First-principles data

amorphous InGaZnO4, O atom (bonded to 1 In, 1 Ga and 1 Zn; to 2 In and 1 Ga without the defect; 3.28 Å from the defect) at an O vacancy holding one H (charge -1; as H on metal; the missing O was bonded to 1 In and 3 Zn; nearest metals Zn at 1.7 Å, Zn at 1.9 Å, Zn at 2.6 Å, In at 3.1 Å and Ga at 3.3 Å) by r²SCAN (remark: such values missed their lab check; a learned potential made the glass; metals trap two of the electrons, and in HSE06 such forms are almost never as stable as charge +1) → ¹⁷O quadrupole coupling C_Q (eQV_zz/h) -3.86 MHz, η (EFG) 0.09